We ran TASK on N_O defect near the interface between amorphous SiO<sub>2</sub> and the amorphous InGaZnO<sub>4</sub> beneath it (6.3 Å into the a-InGaZnO<sub>4</sub> from interface 2) (remark: one site in one model; includes a wider rearrangement of the stack; the same calculation in HSE06 missed its lab check) and found that its E<sub>t</sub> − E<sub>v</sub> (+2/-1), a-InGaZnO<sub>4</sub> is 1.34 eV.